r2SCAN+rVV10 gives a full inhibitor layer of ethanethiol (bound by EtSH + NH2* → C2H5S* + NH3) on non-crystalline Si3N4 with 4.3 surface NH2 and 4.3 surface NH per square nanometer (1.16 nm² periodic slab, molecular surface concentration 3.4 nm⁻²) (remark: one patch of a glass that a learned potential made; the slab has a lower form; this layer may not form) an E_HOMO − E_vac of the slab of -5.13 eV and an E_CBM − E_vac of the slab of -1.23 eV.

RPBE//rev-vdW-DF2 gives CHCHCHCHC_ad → CCHCHCHC_ad + H_ad on Al-terminated γ-TiAl (110) an intrinsic activation energy of the surface step, from the adsorbed reactant of 0.38 eV.

PBE0-D3(BJ)//ωB97X-D3(BJ) gives F⁺ fragment ion production via e⁻ + WF3Cl3 → WF2Cl3 + F⁺ + 2e⁻ in the gas phase (remark: not checked against measurements) a thermodynamic threshold energy at 0 K of 21.46 eV.

r2SCAN + transition-state theory predicts that missing oxygen atom in amorphous In-Ga-Zn oxide with In, Ga and Zn in the atomic ratio 1:4:1 (independent structural model 1 with 174 atoms) (remark: a learned potential made the glass; not checked against measurements; corrected for the glass's own relaxation; a lower path may be missing) has an Arrhenius activation energy of the defect diffusivity (q = +2, 100–400 °C) of 2.04 eV and an Arrhenius pre-exponential of the diffusivity as log10(D0 in cm²/s), q = +2, T = 100–400 °C of -3.2.

r2SCAN with semicore states gives an In atom (bonded to 5 O at 2.11 to 2.19 Å) in indium zinc oxide (amorphous, 1 In per 2 Zn) (defect-free, melt-quenched sample 1) (remark: such values missed their lab check, which had only other elements; a learned potential made the glass) a ¹¹⁵In nuclear quadrupole coupling constant (C_Q) of 242 MHz.

r2SCAN+rVV10 on rescaled rev-vdW-DF2 geometries predicts that one Mn atom filling a monovacancy 2.4 Å beneath the Al(111) surface (remark: the same calculation in rev-vdW-DF2 missed its lab check on pure metals) has a substitution energy relative to an isolated Mn atom and bulk Al of -3.93 eV and a ΔE_seg (this site minus the equivalent site at 4.7 Å depth) of 0.05 eV.

rev-vdW-DF2 predicts that gaseous HfC10H30N6Si, the monomer of Hf2(C6H18N4Si)2(NMe2)4 (C6H18N4Si has SMILES CN(C)[Si]([N-2])(N(C)C)N(C)C) (from the crystal with space group P21/c, 2 formula units per primitive cell) has an electric dipole moment of 3.81 D and a lowest harmonic frequency of 19 cm-1.

ωB97M-V/C-PCM//B3LYP-D4 gives the oxidative attack of H2O2 on the Si–Ge bond of the Si(OH)3–GeH3 cluster model of SiGe in water (1 M etchant, +3 explicit H2O, multi-step oxidation) (remark: this method missed its lab check; the change with temperature is unreliable; ωB97M-V's barriers for Ge and SiGe are far above those from measured etch rates) a log10 of the per-bond transition state theory rate in s⁻¹ at 80 °C in 1 M etchant of -2.9.

rev-vdW-DF2 gives substitutional B at the Ti site 1.1 Å below the Si/Ti-terminated Ti5Si3(0001) surface (optimized geometry has B off its nominal site) a signed vertical distance of B above the clean slab's top atoms of -0.07 Å, a displacement Δr of B from its nominal lattice site of 1.06 Å, a shortest B–Si distance of 2.12 Å, a q_Bader(B) of -1.00 e and a maximum displacement of the host atoms of 0.24 Å.

PBEsol on r2SCAN+rVV10 geometries gives perovskite SrTiO3 with 1 Ti replaced by Zr in a supercell of 8 formula units (stress-free, space group R3, pseudocubic axes a ≤ b ≤ c) (remark: this method missed its lab check) an optical relative permittivity parallel to a of 5.81, a high-frequency dielectric constant along b of 5.81 and an optical dielectric constant along the c axis of 5.81.

DFT-r2SCAN gives hydrogen interstitial (H_i) in a-In-Ga-Zn-O with In:Ga:Zn = 1:1:4 (156-atom cell, configuration 4, Fermi energy at the conduction band edge, ½H2 reference) (remark: a learned potential made the glass; the activation energy is too high, to judge by measurements) a formation plus migration energy for long-range diffusion, from the lowest-energy site, charge state +1 of 0.07 eV.

r2SCAN + spin-orbit coupling predicts that Zr3Al4C6 (R-3m) (r2SCAN-optimized geometry) has a ρ₀λ product along a (constant mean free path approximation) of 26.6 ×10⁻¹⁶ Ω m², a (ρ₀λ)_c, constant mean free path of 242 ×10⁻¹⁶ Ω m² and a resistivity × mean free path (constant MFP, based on direction-averaged conductivity) of 37.8 ×10⁻¹⁶ Ω m².

ωB97M-V//ωB97X-D3(BJ) gives gaseous OCH3 (name: methoxy radical) (remark: not checked against measurements) a vertical ionization potential of 10.77 eV, an adiabatic ionization energy (rearranged cation) of 7.17 eV, a vertical first electron affinity of 1.28 eV and an anion vertical detachment energy of 1.59 eV.

r2SCAN + spin-orbit coupling predicts that tetragonal pentatungsten trisilicide (remark: not checked against measurements) has an e-ph coupling constant of 0.685, a λtr (∥ a) of 0.652, a transport electron-phonon coupling constant λtr along c of 0.686 and an ωln (log-averaged phonon frequency) of 16.3 meV.

CCSD(T)//PBE0-D3(BJ) predicts that the gas-phase reaction ZnEtCl → ZnHCl + C2H4 (remark: not checked against measurements) has a reaction enthalpy change, ΔH_rxn (298 K) of 113.3 kJ mol⁻¹.

DD-PBE0 on HSE06 geometries gives a substitutional zinc atom neighboring a substitutional zinc atom in silicon (charge 0, spin 1, about D3d symmetry, nucleus: Si with 3 Si at 2.34 to 2.36 Å and 1 Zn at 2.38 Å, with the most spin, mean of 6 alike) (remark: the ground state is unsure; probably depends on the cell's size) a site spin magnetisation (Voronoi-cell integration) of 0.103 electrons.

r2SCAN+rVV10 predicts that one H2 molecule in Si42C10O64 model of amorphous silicon oxycarbide containing 9 at.% carbon and no hydrogen (passing through a ring of 6 Si, 1 C and 5 O at one periodic cell's bottleneck, centred 1.72 Å from the nearest atom of the undisturbed structure, closest contact 2.18 Å between H of the gas and O of the glass) (remark: not checked against measurements; the glass is a bond-switching model) has a permeation energy barrier ΔE_perm (top of the easiest pathway through the glass, with the free gas as zero) of 1.00 eV, a diffusion energy barrier ΔE_diff (top of the easiest pathway through the glass, with the lowest-energy site as zero) of 1.14 eV and a change in the permeation barrier due to zero-point motion of 0.15 eV.

LC-ωPBE-D3(BJ)/SMD//B3LYP-D4 gives the wet-etch step in which liquid water breaks the Si-H bond of the silicon model cluster Si(SiH3)2(OH)-H (associative mechanism, in pure water, 3 extra water molecules treated explicitly) (remark: this method missed its lab check; in ωB97M-V/SMD it lies below a neighboring minimum, so is no barrier from that side) a Gibbs activation energy ΔG‡ of TS1 measured from the separate reactants (2 H transfers with formation of the Si-O bond, 25 °C) of 89.6 kJ mol⁻¹.

r2SCAN-D4/SMD//B3LYP-D4 gives the aqueous cleavage of the Hf-O bond of Hf(OH)3-OAl(OH)2(H2O) (a cluster model of doped or mixed HfO2) by H3PO4 (pathway other than the lowest located, new ligand first coordinates at the metal center, 3 additional waters treated explicitly, 1 molar etchant) (remark: this method missed its lab check; the metal has fewer neighbors than in many solids, so may react far more easily than its film; the metal may hold too few waters; ωB97M-V's barriers on metals are below measured ones; forms with a further bridge, which can be much lower, were left out) a Gibbs free energy of activation ΔG‡ at 25 °C for the greatest climb from the reactants or any previously reached minimum of 53.3 kJ mol⁻¹.

HSE06 on r2SCAN geometries predicts that the O atom (of those within 4 Å) whose 1s level changes most at an O vacancy (charge +2) in amorphous InGaZnO4 with a low mass density of 4.75 g cm⁻³ (remark: such values missed their lab check; a learned potential made the glass; some sites aren't minima in HSE06; some sites include a lasting rearrangement of the glass) has a site-averaged magnitude of C_Q for ¹⁷O coordinated to 3 In and 1 Zn (3 sites) of 3.73 MHz, a site-averaged magnitude of C_Q for ¹⁷O coordinated to 1 In and 2 Ga (4 sites) of 6.01 MHz and a size of the quadrupole coupling C_Q of ¹⁷O (mean over the 5 sites where it's bonded to 1 In, 1 Ga and 1 Zn) of 5.55 MHz.

DFT-r2SCAN predicts that magnesium-doped Hf0.5Zr0.5O2, monoclinic P21/c polymorph, 3.12% cation-site substitution, 1.56% of O sites vacant as compensation (on a (001) polar-phase template at 0% epitaxial strain, in its own energetically favored orientation, one Zr16Hf15MgO63 quasirandom configuration) (remark: not checked against measurements) has a relative energy with respect to the ferroelectric Pca2_1 film of -45.9 meV per formula unit.

r2SCAN with HSE06 band edges gives an interstitial chlorine atom in ferroelectric orthorhombic zirconium dioxide (remark: a lower state may be missing; the guest may have taken a host atom's site) a zero-phonon energy for electron capture at a centre of charge 0 of 3.78 eV, a Franck-Condon shift dFC for capture of an electron by a center of charge 0 of 1.51 eV, an avg. phonon energy (e⁻ capture at q = 0) of 62 meV, a lower-bound Huang-Rhys factor for capture of an electron by the defect with charge 0 of 24.2, a classical barrier for nonradiative electron capture in the 0 charge state of 0.86 eV and an emission FWHM at 300 K for electron capture in charge state 0 of 0.79 eV.

rev-vdW-DF2 gives HCN adsorbed on TiN(100) exposing both N and Ti atoms a change in zero-point energy upon adsorption of 0.04 eV, a net Bader charge of the adsorbate of -0.81 e, a work function change upon adsorption at one adsorbate per 1.07 nm² of 0.25 eV and a highest harmonic vibrational frequency of the adsorbate of 2913 cm-1.

r2SCAN+rVV10 gives the band of the umbrella of CH3 bonded to Ru and Si (2 modes per cell) at the reacting site before the step Cl* + SiMe3* → SiMe3Cl (earlier: SiMe3Cl dissociates at its bond to Cl) on Ru(0001) with no preadsorbed species (lateral cell size 1.0 nm²) (remark: not checked against measurements) an infrared intensity per cell for polarization perpendicular to the surface of 0.8 km/mol.

transition-state theory on ωB97M(2)//PBE0-D3(BJ) predicts that the gas-phase reaction NiBr2 + NH3 → NiBr(NH2) + HBr (remark: not checked against measurements; the saddle lies below the separated products; the barrier from the reactants' complex may be much higher) has a log10 k_eff (s⁻¹) per molecule at 100 Pa co-reactant pressure and 200 °C of -6.3, a log10 k_eff (s⁻¹) per molecule at 100 Pa co-reactant pressure and 300 °C of -4.5 and a log10 k_eff (s⁻¹) per molecule at 100 Pa co-reactant pressure and 400 °C of -3.2.

detailed balance with unit sticking on optB88-vdW//rev-vdW-DF2 gives CO adsorbed on Al3Sc(111) exposing both Al and Sc atoms (remark: the same calculation in rev-vdW-DF2 missed its lab check on binding energies; some starts fell apart, so it may be short-lived) a log10 k_des(200 °C) in s⁻¹ of 3.5, a log10 k_des(300 °C) in s⁻¹ of 5.5 and a log10 k_des(400 °C) in s⁻¹ of 6.9.

LAK on r2SCAN geometries predicts that an In atom (bonded to 5 O at 1.97 to 2.38 Å) in glassy In2O3 (defect-free, melt-quenched sample 4) (remark: such values missed their lab check, which had only other elements; a learned potential made the glass) has a ¹¹⁵In nuclear quadrupole coupling constant (C_Q) of -389 MHz.

PBE0-D3(BJ)/SMD//B3LYP-D4 predicts that Si-Ge bond breaking by HF2⁻(aq) in SiGe modeled as a SiF3-GeH3 cluster (plus 3 explicit H2O, etchant conc. 1 M, proceeding associatively) (remark: this method missed its lab check; ωB97M-V's barriers for Ge and SiGe are far above those from measured etch rates) has a Gibbs free energy of activation ΔG‡ at 25 °C for the greatest climb from the reactants or any previously reached minimum of 44.7 kJ mol⁻¹ and a log10 of the per-bond transition state theory rate in s⁻¹ at 25 °C in 1 M etchant of 5.0.

rev-vdW-DF2//r2SCAN+rVV10 gives the reaction Ru(EtCp)2 → C14H17Ru* + H* (by C-H scission; Ru(EtCp)2 = bis(ethylcyclopentadienyl)ruthenium) at a full inhibitor layer of butanethiol (bound by BuSH → C4H9* + S* + ½ H2; 2.7 per nm²), less one molecule per cell, on bare W(110) (1.48 nm² cell) (remark: not checked against measurements) a ΔE‡ relative to the separated reactants of -0.38 eV, an activation energy Ea referenced to the adsorbed state of 1.03 eV and a ΔE‡ shift of the TS level by the inhibitor (inhibited − uninhibited, best site on each) of 3.07 eV.

LC-ωPBE-D3(BJ)/SMD//B3LYP-D4 predicts that the aqueous cleavage of the Hf-O bond of HfF3-OSi(OH)3 (a cluster model of a silicate of Hf) by HF2⁻ (3 further explicit waters, etchant at 1 mol/L, a path on which the metal first binds the new group) (remark: this method missed its lab check; includes the metal's uptake of water; the metal may hold too few waters; forms with a further bridge, which can be much lower, were left out) has a relative Gibbs energy of the post-reaction complex (25 °C, separated reactants as zero) of -133.6 kJ mol⁻¹.

r2SCAN+rVV10//rev-vdW-DF2 predicts that the reaction Mo(NH2)(Cp)* → Mo(Cp)* + NH2* on Mo/N-terminated β-Mo2N(001) (remark: the same calculation in rev-vdW-DF2 missed its lab check) has an intrinsic activation energy of the surface step, from the adsorbed reactant of 1.00 eV.

DFT-r2SCAN gives an O atom (neighbours Ga at 1.85 Å (which has 3 O), Ga at 1.97 Å (5 O), Zn at 2.06 Å (4 O), Ga at 2.17 Å (5 O); 3.34 Å from the defect) at an O vacancy (charge +1; the missing O was bonded to 2 Ga and 2 Zn; nearest metals Ga at 1.8 Å, Zn at 2.1 Å, Ga at 2.4 Å, Zn at 2.5 Å and Ga at 3.4 Å) in gallium zinc oxide (amorphous, 2 Ga per 1 Zn) (remark: not checked against measurements; a learned potential made the glass; this form is never the stable one in HSE06) a ¹⁷O a_iso of -50.2 MHz, a ¹⁷O HFC tensor principal value of least magnitude of -39.7 MHz, a ¹⁷O hyperfine coupling Ayy (intermediate-magnitude principal value) of -40.1 MHz and a principal value of A(¹⁷O) with the largest magnitude of -70.8 MHz.